Calculated properties

- InGaZnO4 (space group P2/m, no. 10), pair made of N replacing O and an O vacancy defect, with its cations ordered, on the O site with 2 Ga + 2 Zn neighbours at a mean 1.99 Å and the O site with 2 Ga + 2 Zn neighbours at a mean 1.99 Å, net spin 1 μB at charge +2 and 0 μB at charge +1, in a metastable form at charge +2: HISS + one-dimensional multiphonon theory with HSE06 coupling (remark: the pair isn't bound at some charges; such values missed their lab check badly, and real capture can be far faster) direct multiphonon capture cross-section at 300 K (hole capture at charge +1) 5.4e-18 cm²
- amorphous SrTiO3, reaction Ti-O + H2O → Ti-OH + H-O of one molecule with one Ti-O bond, at one 1.76 Å bond picked for a low transition state, with the attacked Ti bonded to 5 O, and the leaving O to 1 Ti and 2 Sr at angles of 96° and 141° to the bond: transition-state theory on r2SCAN+rVV10 (remark: not checked against measurements; a learned potential made the glass; other bonds change too; the search is unsure in glasses with a metal; the attacked bond doesn't fully break; no tunnelling or back reaction) log10 of the rate per bond in s⁻¹ (in equilibrium with the gas at 1 bar, 400 °C) 8.3, log10 of the rate per bond in s⁻¹ (in equilibrium with the gas at 1 bar, 900 °C) 6.7
- dissociative electron attachment to gas-phase GeH2I yielding GeHI⁻ + H: CCSD(T)//ωB97X-D3(BJ) (remark: not checked against measurements) thermochemical threshold energy at 0 K 0.40 eV
- gaseous ZnCl(OSiH3), name: chloro(siloxo)zinc: PBE0-D3(BJ)//ωB97X-D3(BJ) (remark: not checked against measurements) vertical ionization energy 10.50 eV, adiabatic ionization energy 10.16 eV, vertical electron affinity 0.30 eV, adiabatic electron affinity 1.07 eV, anion vertical detachment energy 2.52 eV
- diffusion of the Sc vacancy along the Σ3 (112)[1-10] symmetric tilt grain boundary in L12 Al3Sc: RPBE (remark: not checked against measurements) segregation energy from the same defect in bulk Al3Sc (negative if bound) -0.29 eV
- Ru(0001) with a quarter monolayer of atomic oxygen adsorbed at hcp hollows in a (2×2) arrangement, Cl atom (bonded to 2 Ru of the surface) of reacted MoO2Cl2 (split into ClMoO2 (on O and Ru) and Cl (on Ru)), coverage 0.99 per nm²: PBEsol ΔSCF on r2SCAN+rVV10 geometries (remark: not checked against measurements; other products may be lower) core-level Cl 2p3/2 binding-energy shift (relative to Cl bonded to Mo in gaseous MoO2Cl2, after adding the adsorbate-free surface's work function) -2.87 eV
- an isolated pair of neutral Ir and Tl atoms, lowest electronic state found, relative to the separate atoms: scalar-relativistic CCSD(T) (remark: not checked against measurements) interaction energy (0.45 Å apart) 8154.4 eV, interaction energy (1 Å apart) 363.3 eV, interaction energy (1.1 Å apart) 232.7 eV
- pair of neutral Sc and Hf atoms in vacuum, lowest electronic state found, head-on collision, by centre-of-mass energy: scalar-relativistic ωB97M-V (remark: not checked against measurements; lacks spin-orbit coupling, which matters here) distance of closest approach (at 1 eV) 1.923 Å, distance of closest approach (at 3 eV) 1.782 Å, distance of closest approach (at 10 eV) 1.574 Å, distance of closest approach (at 30 eV) 1.342 Å, distance of closest approach (at 100 eV) 1.068 Å
- an isolated pair of neutral Cr and Cs atoms, lowest electronic state found, head-on collision, by centre-of-mass energy: scalar-relativistic CCSD(T) (remark: not checked against measurements) distance of closest approach (at 10 eV) 1.736 Å, distance of closest approach (at 100 eV) 1.132 Å, distance of closest approach (at 1000 eV) 0.619 Å, distance of closest approach (at 3000 eV) 0.4416 Å
- a-SiN:H with 20 at.% H (Si44N62H26 model), reaction Si-N + HF → Si-F + H-N of one molecule with one Si-N bond, at one 1.78 Å bond picked for a low transition state, with the attacked Si bonded to 4 N, and the leaving N to 1 H and 2 Si at angles of 112° and 133° to the bond: r2SCAN on r2SCAN+rVV10 geometries (remark: the same calculation in r2SCAN+rVV10 missed its lab check on reaction energies; the glass is a bond-switching model; the attacked bond doesn't fully break) reaction energy (from the free gas and the empty glass, negative if favourable) -0.56 eV
- wurtzite-phase ZnO(0001) ALD starting surface with 5.6 bridging hydroxyls (OH) per nm², reaction O-H* + O-GaEt2* → (O)2GaEt* + C2H6 (later ligand exchange; following O-H* + GaEt3 → O-GaEt2* + C2H6; the grafted Ga is bonded to one O and one OH of the surface), 1.08 nm² cell: rev-vdW-DF2//r2SCAN+rVV10 (remark: not checked against measurements; may be largely strain; the polar slab has an unscreened field) reaction energy (to the separated products) 0.70 eV, reaction energy (to the adsorbed products, before desorption) 0.43 eV, desorption energy of the gaseous product 0.27 eV
- TaCl5 adsorbed on F-terminated Si(100)-(2×1) with one F per dimer atom, coverage 0.85 per nm², intact: rev-vdW-DF2//r2SCAN+rVV10 (remark: not checked against measurements) adsorption energy (negative if bound) -0.58 eV